Calculated properties

We ran GGA-PBEsol on the Al-terminated θ-CuAl2(110) / 7 atomic planes of N-terminated rock-salt TiN(111) / Al-terminated θ-CuAl2(110) junction (lowest layer named first, shared in-plane supercell holding 7:19:7 surface cells, peak strain 1.8%, angle between close-packed rows across the lower interface 10°, across the upper 10°) (remark: the same calculation in r2SCAN missed its lab check; an idealized interface; a layer is distorted or partly rebuilt; a lower structure may exist) and found that its work of adhesion between TiN and upper CuAl₂ is 2.99 J/m2.